DFT results

Formula  Symmetry  System  Functional  Remark  Result
RhPtSi  F-43m  Au substituting for Pt, 1 in 8  PBEsol+DMFT  -  largest lasting magnetic moment of any d shell in the paramagnetic regime 0.053 μB; max. instantaneous d moment 1.166 μB
HgMgZn2Te4  #6  -  PET-OMat-S (machine-learned potential)  -  volume 32.5 Å3/atom
Au6AgIn3  #11  neutral Au-on-In antisite defect (Au(In)) (next to 1 Ag and 8 Au), 40-atom simulation cell  GGA-PBEsol  -  DOS near E_F (about ±0.4 eV) 0.318 states/eV per atom
Sr2CdO3  Immm  -  OFR2  doubtful  direction-averaged hole mass m_h (harmonic mean) 1.166 m_0